DFT results

LaAlTaNbO8 (P2); SCAN (remark: doubtful: it includes the strain energy of another functional's geometry); energy of mixing from LaAlTa2O8 and LaAlNb2O8 in the P2 structure -1.739 meV/atom